tetragonal Ru3Ta2Pu(001) surface (space group P4/mmm, no. 123) by RPBE → DFT-RPBE adsorption energy E_ads of H -0.57 eV, CO adsorption energy (RPBE) -1.738 eV, relative adsorption energy Ead(H) − Ead(CO) at the RPBE level 1.17 eV
rhombohedral Ga2Co5Mn(11-20) surface (space group R-3m, no. 166), slab: large by RPBE → DFT-RPBE adsorption energy E_ads of H -0.60 eV, DFT-RPBE adsorption energy E_ads of S -2.14 eV, difference in energy of adsorption (H minus S) at the GGA-RPBE level 1.55 eV
monoclinic Ni5Co5Fe2(311) surface (space group C2/m, no. 12), slab: large by RPBE → DFT-RPBE adsorption energy E_ads of H -0.42 eV, DFT-RPBE adsorption energy E_ads of O -0.10 eV, difference in energy of adsorption (H minus O) at the GGA-RPBE level -0.31 eV
MnIr7 (space group Fm-3m), (111) surface by RPBE → DFT-RPBE adsorption energy E_ads of H -0.41 eV, DFT-RPBE adsorption energy E_ads of O 0.43 eV, difference in energy of adsorption (H minus O) at the GGA-RPBE level -0.83 eV